First-principles data

| Compound | Symmetry | Case | Theory | Remark | Total spin moment per cell [μB] | Largest single-site spin moment (m_max) [μB] |
|---|---|---|---|---|---|---|
| Rb₂CdNiF₆ | Fm-3m | V_Rb× defect, 30-atom cell | PBEsol | not the ground state | 7 | 1.851 |